DFT results

Crystal & Space group & Case & Functional & Mean atomic volume [Å^3/atom] \\
\hline
orthorhombic HfZrCrN$_{3}$ & Imm2 & under 2 GPa & SevenNet-l3i5 (machine-learned potential) & 11 \\
tetragonal PbSrSn$_{2}$O$_{6}$ & P4mm & - & DFT-PBE & 14 \\
monoclinic HfW$_{2}$N$_{3}$ & P2/m & under 5 GPa & DFT-PBE & 11 \\
monoclinic In$_{2}$Ga$_{3}$As$_{5}$ & C2 & -1.2% uniaxial strain parallel to [100] & PBE+D3 & 26 \\
monoclinic Cd$_{8}$Se$_{3}$Te$_{5}$ & Pm & Pm ordering, 46% unlike pairs & MACE-MPA-0 (machine-learned potential) & 34 \\
trigonal Pt$_{2}$Al$_{3}$ & P$\bar{3}$m1 & under 15 GPa & WC & 15 \\
monoclinic Ca$_{2}$VPtO$_{6}$ & C2/m & - & DFT-PBE & 11 \\
Co3Cu2 & C2/m & -0.8% biaxial strain in the (100) plane & DFT-PBEsol & 11 \\
trigonal Cu$_{2}$ZrP$_{2}$ & P$\bar{3}$m1 & under biaxial strain of -0.8% in the (0001) plane & DFT (LDA) & 15 \\
In3GaP3As & R3m & - & GFN1-xTB (tight binding) & 26 \\
monoclinic TaMoCo$_{3}$Ni$_{3}$ & Pm & under biaxial strain of -0.75% in the (001) plane & PET-OMat-S (machine-learned potential) & 12 \\
monoclinic Ti$_{3}$SnO$_{8}$ & C2/m & - & SevenNet-l3i5 (machine-learned potential) & 11 \\